Simulation summary

Compound & Symmetry & Method & Remark & Result \\
\hline
Be$_{3}$Br$_{3}$PS$_{2}$Si & I2$_{1}$2$_{1}$2$_{1}$ & r²SCAN+rVV10 & - & crystal density 3.30 g/cm^3; formation energy ΔE$_{cp}$ relative to the most competing phases 48 meV per atom; cohesive energy E$_{c}$ 3.99 eV per atom \\
C$_{2}$InTaZr$_{2}$ & P6$_{3}$/mmc & DFT (r2SCAN) & - & magnetic moment per atom 0.00 Bohr magnetons per atom \\
(0001) CoRu$_{3}$ surface & P6$_{3}$/mmc & RPBE & on (0001), next to Ru & DFT-RPBE H$_{2}$O dissociation barrier starting from the gas-phase molecule 0.66 eV; activation barrier E$_{a}$ for H$_{2}$O(ads) dissociation calculated with the RPBE functional 0.83 eV; H$_{2}$O dissociation TS energy (RPBE) 0.66 eV; RPBE energy of H$_{2}$O fragments coadsorbed on neighboring sites -0.43 eV \\
BaPtAu2Ga4 & P4/mmm & DFT (PBEsol) & - & crystal density 10.22 g/cm^3; density of states at the Fermi level 0.41 per eV per atom \\
Ag$_{23}$LiO$_{32}$RuSb$_{7}$ & C2 & hybrid DFT (HSE06) & - & calculated VBM–CBM gap 1.16 eV \\
BeCa$_{7}$O$_{12}$V$_{4}$ & P3m1 & hybrid DFT (HSE06) & - & calculated VBM–CBM gap 3.03 eV \\
C$_{2}$ScW & R$\bar{3}$m & DFT (r2SCAN) & - & ΔH$_{f}$ -0.48 eV per atom \\
(001) As$_{17}$Nb$_{24}$S$_{10}$ surface & Cm & DFT (r2SCAN) & on the second side of (001), nearest to As and S & kinetic barrier to dissociative adsorption of H$_{2}$ gas with the r2SCAN meta-GGA 1.39 eV; r2SCAN TS energy for H$_{2}$ dissociation relative to the gas-phase molecule and clean surface 1.39 eV; r2SCAN energy of H$_{2}$ fragments coadsorbed on neighboring sites 0.62 eV \\
C$_{3}$Ta$_{4}$ & Pm$\bar{3}$m & DFT (r2SCAN) & - & crystal density 14.56 g/cm^3; formation energy ΔE$_{cp}$ relative to the most competing phases 180 meV per atom; cohesive energy E$_{c}$ 8.34 eV per atom; density of states at the Fermi level 0.51 per eV per atom \\
Ag$_{3}$NaO$_{24}$Ru$_{2}$S$_{6}$ & P$\bar{1}$ & r²SCAN+U & - & ΔH$_{f}$ -1.31 eV per atom \\
B$_{3}$CsMg$_{4}$N$_{6}$ & P$\bar{1}$ & hybrid DFT (HSE06) & - & calculated E$_{g}$ (direct) 3.92 eV \\
Ag$_{3}$Cu$_{7}$Mg$_{2}$ & R$\bar{3}$m & DFT (r2SCAN) & - & ΔH$_{f}$ 0.03 eV per atom \\